Simulation summary

Calculations on Sr8Ir4CoCu3 in R3m with PBEsol+DMFT yield a largest long-lived d-shell local moment in the paramagnetic state of 1.078 μ_B, a maximum instantaneous local moment of a d shell of 1.603 μ_B and a mass enhancement m*/m of 1.609.

With PBEsol+DMFT, we obtain for the cobalt silicide Co3Si in No. 194 (under uniaxial strain of +1.5% in the [1-100] direction) a largest long-lived d-shell local moment in the paramagnetic state of 0.300 μ_B, a maximum instantaneous local moment of a d shell of 1.440 μ_B and a mass enhancement m*/m of 1.553.

With PBEsol+DMFT, we obtain for the iron vanadium sulfide FeV2S6 in No. 12 a largest long-lived d-shell local moment in the paramagnetic state of 0.306 μ_B, a maximum instantaneous local moment of a d shell of 1.769 μ_B and a mass enhancement m*/m of 1.232.

With PBEsol+DMFT, we obtain for YPd4Cu2Ga intermetallic in No. 166 a largest long-lived d-shell local moment in the paramagnetic state of 0.011 μ_B, a maximum instantaneous local moment of a d shell of 0.674 μ_B and a mass enhancement m*/m of 1.007.

With PBEsol+DMFT, we obtain for MnFe5GeGa in Amm2 (+1.5% uniaxial strain along [010], other dimensions held) a largest long-lived d-shell local moment in the paramagnetic state of 2.254 μ_B and a maximum instantaneous local moment of a d shell of 2.819 μ_B.

With PBEsol+DMFT, we obtain for Co6Ga2Al in C2/m a largest long-lived d-shell local moment in the paramagnetic state of 0.752 μ_B, a maximum instantaneous local moment of a d shell of 1.552 μ_B and a mass enhancement m*/m of 2.320.

Calculations on CoNi3Cu4 intermetallic in No. 139 (at a pressure of 15 GPa) with PBEsol+DMFT yield a largest long-lived d-shell local moment in the paramagnetic state of 1.221 μ_B, a maximum instantaneous local moment of a d shell of 1.660 μ_B and a mass enhancement m*/m of 2.771.

Calculations on Ni7Mg intermetallic in No. 225 with PBEsol+DMFT yield a largest long-lived d-shell local moment in the paramagnetic state of 0.261 μ_B, a maximum instantaneous local moment of a d shell of 1.031 μ_B and a mass enhancement m*/m of 2.142.

Calculations on Pt2CoNiAl4 intermetallic in No. 99 with PBEsol+DMFT yield a largest long-lived d-shell local moment in the paramagnetic state of 0.203 μ_B, a maximum instantaneous local moment of a d shell of 1.323 μ_B and a mass enhancement m*/m of 1.159.

With PBEsol+DMFT, we obtain for Mn2RuAuSb2 in P-4m2 (+1% uniaxial strain along [110]) a largest long-lived d-shell local moment in the paramagnetic state of 3.774 μ_B and a maximum instantaneous local moment of a d shell of 3.889 μ_B.

With PBEsol+DMFT, we obtain for Ti3TaRu3Co intermetallic in No. 99 a largest long-lived d-shell local moment in the paramagnetic state of 0.717 μ_B, a maximum instantaneous local moment of a d shell of 1.588 μ_B and a mass enhancement m*/m of 1.665.

Calculations on Pt3Ir2Co5 intermetallic in No. 156 (biaxially strained by +1.5% in the (0001) plane) with PBEsol+DMFT yield a largest long-lived d-shell local moment in the paramagnetic state of 1.258 μ_B, a maximum instantaneous local moment of a d shell of 1.778 μ_B and a mass enhancement m*/m of 2.535.

With PBEsol+DMFT, we obtain for Fe4PdAl5 intermetallic in No. 123 a largest long-lived d-shell local moment in the paramagnetic state of 0.673 μ_B, a maximum instantaneous local moment of a d shell of 1.762 μ_B and a mass enhancement m*/m of 1.657.

With PBEsol+DMFT, we obtain for CuSeO3 in P21/m (on the lattice of AgSeO3) a largest long-lived d-shell local moment in the paramagnetic state of 0.953 μ_B and a maximum instantaneous local moment of a d shell of 0.989 μ_B.

Calculations on FeCo2Ga intermetallic in No. 225 with PBEsol+DMFT yield a largest long-lived d-shell local moment in the paramagnetic state of 2.601 μ_B and a maximum instantaneous local moment of a d shell of 2.802 μ_B.

With PBEsol+DMFT, we obtain for BaV3O8 in C2/m (-1% biaxial strain in the (001) plane) a largest long-lived d-shell local moment in the paramagnetic state of 0.930 μ_B and a maximum instantaneous local moment of a d shell of 1.530 μ_B.

With PBEsol+DMFT, we obtain for Fe4CoNi3 intermetallic in No. 42 (remark: not the ground state) a largest long-lived d-shell local moment in the paramagnetic state of 1.663 μ_B and a maximum instantaneous local moment of a d shell of 2.301 μ_B.

Calculations on the hafnium zirconium nickel arsenide HfZr2Ni4As4 in No. 6 with PBEsol+DMFT yield a largest long-lived d-shell local moment in the paramagnetic state of 0.036 μ_B, a maximum instantaneous local moment of a d shell of 0.999 μ_B and a mass enhancement m*/m of 1.150.

With PBEsol+DMFT, we obtain for Sc2HfPd intermetallic in No. 123 a largest long-lived d-shell local moment in the paramagnetic state of 0.015 μ_B, a maximum instantaneous local moment of a d shell of 0.736 μ_B and a mass enhancement m*/m of 1.001.

Calculations on Fe5Ir4 intermetallic in No. 139 (shear strain of +3.6% between the [110] and [001] directions) with PBEsol+DMFT (remark: not the ground state) yield a largest long-lived d-shell local moment in the paramagnetic state of 1.116 μ_B, a maximum instantaneous local moment of a d shell of 2.106 μ_B and a mass enhancement m*/m of 2.105.

With PBEsol+DMFT, we obtain for RuCoSi in P4/nmm (-1.5% biaxial strain in the (001) plane) a largest long-lived d-shell local moment in the paramagnetic state of 0.297 μ_B, a maximum instantaneous local moment of a d shell of 1.487 μ_B and a mass enhancement m*/m of 1.460.

Calculations on CoGeF4 in No. 31 with PBEsol+DMFT yield a largest long-lived d-shell local moment in the paramagnetic state of 2.936 μ_B and a maximum instantaneous local moment of a d shell of 2.947 μ_B.

With PBEsol+DMFT, we obtain for MnIrPt6 intermetallic in No. 139 a largest long-lived d-shell local moment in the paramagnetic state of 4.272 μ_B and a maximum instantaneous local moment of a d shell of 4.345 μ_B.

Calculations on Ba2CuO3 in Immm (+3.6% biaxial strain in the (001) plane) with PBEsol+DMFT yield a largest long-lived d-shell local moment in the paramagnetic state of 0.039 μ_B, a maximum instantaneous local moment of a d shell of 0.664 μ_B and a mass enhancement m*/m of 1.133.